Computed values

Formula & Symmetry & System & Theory & Result \\
\hline
cubic NbW2Mo & F-43m & Ti on the W site (next to 4 Mo and 4 W), substitution level 1/16 & r2SCAN+SOC & average DOS within approximately ±0.4 eV of the Fermi level 0.503 states/eV per atom \\
rhombohedral BaScB2O6 & R-3 & - & optB88-vdW & average DOS within approximately ±0.4 eV of the Fermi level 0.470 states/eV per atom \\
MoMnFeAl & F-43m & Ti substituting for Mn, 1 in 8 & r2SCAN & average DOS within approximately ±0.4 eV of the Fermi level 0.777 states/eV per atom; spin polarization ratio near the Fermi energy -29.64 %; cell spin magnetic moment 37.17 μ_B; largest single-site spin moment (m_max) 3.355 μ_B \\
trigonal HfZrN & P3m1 & F on the N site, substitution level 1/9 & mBEEF & average DOS within approximately ±0.4 eV of the Fermi level 0.625 states/eV per atom \\